monoclinic ordered Zn₀.₃₇₅Hg₀.₆₂₅S [Pm], lattice parameters set to Zn₃Cd₅S₈ values by revPBE0 => calculated band gap 1.96 eV
triclinic C₁₀H₈Cl₂F₂N₂Pt [P1̄], at 0.5 GPa by DD-RSH-CAM => calculated band gap 5.64 eV
tetragonal Sr₆SnSiO₂ [P4/mmm] by LAK (remark: doubtful: the gap is so narrow that the bands may be crossed or inverted) => calculated band gap 0.05 eV
orthorhombic CrPd₃Rh₅ [Imm2] by DFT (PBEsol) => calculated band gap 0.00 eV